DFT results

According to vdW-DF2, hexafluorobutadiene adsorbed on bare Ti(0001) (coverage 0.84 per nm², reacted: split into 5 × F (on Ti) and C4F (on Ti), 5 C-F bonds opened) (remark: the same calculation in r2SCAN+rVV10 missed its lab check; other products may be lower) has an adsorption energy of the reacted state relative to the gas-phase molecule (negative if exothermic) of -19.51 eV.